{"formula": "1T-TiSe2", "case": "Mo-on-Ti substitution, 1-in-9 replacement", "xc": "vdW-DF-C09", "density of states within about 0.4 eV of the Fermi level [states/eV per atom]": 0.442, "net spin moment of the cell [μB]": 0.001, "largest spin moment on one atom [μB]": 0.001}
{"formula": "Cu1 In3 Sr1", "sg": "I4mm", "xc": "r²SCAN", "density of states within about 0.4 eV of the Fermi level [states/eV per atom]": 0.375}
{"formula": "C7 Ge1 Si6 Sn2", "sg": "Cm", "case": "B-on-C substitution (site 2 of 7), 1-in-14 replacement", "xc": "GGA-PBEsol", "density of states within about 0.4 eV of the Fermi level [states/eV per atom]": 0.031}
{"formula": "Cu1 Ni3 Ru2 W2", "sg": "Fmmm", "xc": "r²SCAN", "density of states within about 0.4 eV of the Fermi level [states/eV per atom]": 0.714, "shear modulus (Hill average) [GPa]": 114.2, "Young's modulus (Hill average) [GPa]": 301.0, "energy of mixing from WRuNi2 and WRuCu2 in the P4/mmm structure [meV/atom]": 10.76, "Poisson's ratio (Hill average)": 0.318, "longitudinal speed of sound in a polycrystal [km/s]": 5.678}
{"formula": "Hf4Co7Ge6", "sg": "Im-3m", "xc": "HSE12s", "density of states within about 0.4 eV of the Fermi level [states/eV per atom]": 0.508}
{"formula": "TaNbRu4Co2", "sg": "P4/mmm", "xc": "BEEF-vdW", "density of states within about 0.4 eV of the Fermi level [states/eV per atom]": 1.089}
{"formula": "ordered Sr0.5Ca0.5Mg3", "sg": "P4/mmm", "xc": "LAK", "density of states within about 0.4 eV of the Fermi level [states/eV per atom]": 0.501}
{"formula": "Ca2 Ir3 Si1", "sg": "R-3m", "case": "Ni-on-Si substitution, 1-in-4 replacement", "xc": "HSE", "density of states within about 0.4 eV of the Fermi level [states/eV per atom]": 0.409}
{"formula": "Mo1 Nb2 S8 V1", "sg": "Imm2", "case": "P-on-S substitution (site 1 of 4), 1-in-16 replacement", "xc": "rVV10", "density of states within about 0.4 eV of the Fermi level [states/eV per atom]": 0.657}
{"formula": "Ni3 Pt2", "sg": "R-3m", "case": "Pd-on-Pt substitution, 1-in-14 replacement", "xc": "GGA-PBEsol", "density of states within about 0.4 eV of the Fermi level [states/eV per atom]": 1.444, "spin polarisation near the Fermi level [%]": -56.23, "net spin moment of the cell [μB]": 18.6, "largest spin moment on one atom [μB]": 0.781}
{"formula": "Pt2Al3", "sg": "P-3m1", "case": "Na substituting for Pt, 1 in 18", "xc": "r²SCAN", "density of states within about 0.4 eV of the Fermi level [states/eV per atom]": 0.185}
{"formula": "Si4 Zr5", "sg": "P63/mcm", "case": "Ge-on-Si substitution (13-fold site), 1-in-16 replacement", "xc": "HSE", "density of states within about 0.4 eV of the Fermi level [states/eV per atom]": 0.379}
{"formula": "Fr2KAgF6", "sg": "Fm-3m", "case": "neutral Fr vacancy, 30-atom cell", "xc": "GGA-PBEsol", "remark": "doubtful: the average over energy may be far from the value at the Fermi level itself, and can even change the other way", "density of states within about 0.4 eV of the Fermi level [states/eV per atom]": 0.552}
{"formula": "HfRh4Zn2Si", "sg": "P4/mmm", "case": "Ga substituting for Si, 1 in 4", "xc": "HSE12", "density of states within about 0.4 eV of the Fermi level [states/eV per atom]": 0.149}
{"formula": "Co2 Ir12 Ru1", "sg": "I4/m", "xc": "r²SCAN", "density of states within about 0.4 eV of the Fermi level [states/eV per atom]": 0.915, "spin polarisation near the Fermi level [%]": -4.93, "largest spin moment on one atom [μB]": 1.945, "energy of mixing from Ir4Co and Ir4Ru in the I4/m structure [meV/atom]": 5.708}
{"formula": "GdAuCu4", "sg": "F-43m", "case": "Zn substituting for Cu, 1 in 16", "xc": "r²SCAN", "density of states within about 0.4 eV of the Fermi level [states/eV per atom]": 0.441, "spin polarisation near the Fermi level [%]": -7.80, "net spin moment of the cell [μB]": 28.88, "largest spin moment on one atom [μB]": 6.824}
{"formula": "Gd2BiO2", "sg": "I4/mmm", "case": "Ce substituting for Gd, 25% Ce", "xc": "HSE", "density of states within about 0.4 eV of the Fermi level [states/eV per atom]": 0.117, "net spin moment of the cell [μB]": 22.06, "largest spin moment on one atom [μB]": 6.869}
{"formula": "Al1 Cr1 Pt2", "sg": "P4/mmm", "xc": "LDA", "density of states within about 0.4 eV of the Fermi level [states/eV per atom]": 0.663, "spin polarisation near the Fermi level [%]": 43.65, "largest spin moment on one atom [μB]": 3.062}
{"formula": "Ni2 Si2 Zr1", "sg": "I4/mmm", "xc": "SOGGA", "density of states within about 0.4 eV of the Fermi level [states/eV per atom]": 0.608}
{"formula": "Ag1 Au2 In2", "sg": "Pmmn", "case": "neutral In vacancy (10-fold site), calculated in a cell of 30 atoms", "xc": "GGA-PBEsol", "density of states within about 0.4 eV of the Fermi level [states/eV per atom]": 0.337}
{"formula": "N5 Nb7 Ta1", "sg": "Amm2", "case": "neutral H interstitial, calculated in a cell of 26 atoms", "xc": "HSEsol", "density of states within about 0.4 eV of the Fermi level [states/eV per atom]": 0.435}
{"formula": "C7 Hf2 Nb1 Ta4", "sg": "I4mm", "case": "B-on-C substitution (site 7 of 7), dopant: B, 7.14%", "xc": "r²SCAN", "density of states within about 0.4 eV of the Fermi level [states/eV per atom]": 0.270}
{"formula": "Ga1 Sc3 Zn2", "sg": "P-3m1", "case": "Ti-on-Sc substitution (8-fold site), 1-in-18 replacement", "xc": "GGA-PBEsol", "density of states within about 0.4 eV of the Fermi level [states/eV per atom]": 0.728}
{"formula": "Ag1 Ca2 Mg3", "sg": "P63/mmc", "xc": "GGA-PBEsol", "density of states within about 0.4 eV of the Fermi level [states/eV per atom]": 0.623}